DFT (r2SCAN) gives Sr2Ni2SnSi3 (Cm) (under uniaxial strain of -1.5% in the [100] direction) a near-Fermi-level density of states (DOS, window half-width ≈ 0.4 eV) of 0.412 states/eV per atom, a strain energy per atom of 1.448 meV per atom and a uniaxial stress σ (positive in tension) of -1.574 GPa.
DFT (r2SCAN) gives MnCu2Zn (P4/mmm) ((001) biaxial strain, ε_∥ = -1.5%, ε_⊥ = 0) a near-Fermi-level density of states (DOS, window half-width ≈ 0.4 eV) of 0.445 states/eV per atom and a maximum local spin moment of 3.650 Bohr magnetons.